Calculated properties

methylated amorphous SiO2 (a model of SiOCH), with 2.8 Si-CH3 and 1.4 OH per nm², carrying the product of O-H* + Ru(EtCp)(NC4H4) → O-Ru(EtCp)* + pyrrole, H2 adsorbed, lateral cell area 1.45 nm², under 10 Pa of gas; transition-state theory on optB88-vdW//r²SCAN+rVV10 (remark: not checked against measurements; one patch of a glass that a learned potential made; the reference surface relaxed to a lower form; the slab may have a lower form); lg θeq for molecular adsorption at 250 °C, with no reactions considered -6.4
hydroxyl-covered (-111) face of monoclinic-phase HfO2 with 2.3 singly coordinated and 2.3 bridging OH species per nm², reaction Ru(tmm)(CO)3 → RuC7H6O3* (in which the surface's O-H bond parts; Ru(tmm)(CO)3 = tricarbonyl(trimethylenemethane)ruthenium), 1.31 nm² periodic slab model; HSE06-D3(BJ)//r²SCAN+rVV10 (remark: not checked against measurements); energy change of reaction from isolated reactants to adsorbed products -0.99 eV
bare Cu(111) slab, trihydrido(trimethylamine)aluminium adsorbed on a full inhibitor layer of aniline (bound by aniline → C6H6N* + ½ H2; 5.4 per nm²), less one molecule per cell,, 1.48 nm² periodic slab model; r²SCAN+rVV10; d(H_mol···C_inh), shortest 2.63 Å; vertical distance of the precursor's Al above the undisturbed layer's highest heavy atom 3.6 Å; adsorbate net charge from Bader analysis 0.00 e
bare W(110), reaction Mo(MeCp)(CO)2(NO) → O* + C8H7MoNO2* (Mo(MeCp)(CO)2(NO) = dicarbonyl(methylcyclopentadienyl)(nitrosyl)molybdenum) at a full inhibitor layer of aniline (bound by aniline → C6H6N* + ½ H2; 2.7 per nm²), 1.48 nm² cell, gas at 10 Pa; transition-state theory on r²SCAN+rVV10 (remark: not checked against measurements; a product has no bond to the surface, and might desorb; from a constrained structure, not a true saddle; the top is only an upper limit; the top may be a constrained point on the way into the layer; with estimated vibrations); log₁₀ of the net reaction rate per surface site (s⁻¹) at 150 °C, side reactions ignored 4.2
bare TiN(100), reaction [C9H15N2]* + Ru(tmm)(CO)3 → [C9H15N2]Ru(tmm)(CO)2* + CO (Ru(tmm)(CO)3 = tricarbonyl(trimethylenemethane)ruthenium) at a full inhibitor layer of 1,3-diisopropylimidazol-2-ylidene (bound by IiPr → C9H15N2* + ½ H2; 1.7 per nm²), less one molecule per cell,, 1.78 nm² cell, gas at 10 Pa; transition-state theory on r²SCAN+rVV10 (remark: not checked against measurements; a lower path may exist; an upper limit; from a constrained structure, not a true saddle; other bonds change too; the final products' energy is unknown; the true top may be higher; with estimated vibrations); log₁₀ of the net reaction rate per surface site (s⁻¹) at 150 °C, side reactions ignored -22.4; log₁₀ of the net reaction rate per surface site (s⁻¹) at 250 °C, side reactions ignored -17.2; log₁₀ of the net reaction rate per surface site (s⁻¹) at 350 °C, side reactions ignored -14.9
bare Mo(110) slab, MoF6 adsorbed on a full inhibitor layer of bis(dimethylamino)dimethylsilane (bound by SiMe2(NMe2)2 → SiC6H17N2* + ½ H2; 2.0 per nm²), less one molecule per cell,, lateral cell area 1.54 nm², under 10 Pa of gas; transition-state theory on rev-vdW-DF2//r²SCAN+rVV10 (remark: not checked against measurements; with estimated vibrations); lg θeq for molecular adsorption at 400 °C, with no reactions considered 0.0